Calculated properties

wurtzite AlN, complex formed by substitutional Li on the Al site and the H interstitial, C3v-symmetric defect, net charge -1
functional: r2SCAN
H–N bond length at the defect: 1.012 Å
H···A distance (A = nearest acceptor faced by the defect H, here N): 2.567 Å
Li–H bond length at the defect: 1.751 Å
total spin moment m_spin: 0 μ_B